1. oxygen interstitial close to the amorphous Al2O3/amorphous InGa3Zn2O8 interface, 2.2 Å into the amorphous InGa3Zn2O8 from interface 1, bonded to 1 Al + 1 In + 1 Zn at charge +2, bonded to 2 Al + 1 Ga + 1 Zn at charge -2, Fermi level at the VBM of amorphous InGa3Zn2O8, against O2 molecules: HISS (remark: one site in one model; the defect moves or rebonds away from this site; its depth differs with its charge; not checked against measurements) formation energy (charge -2) 5.99 eV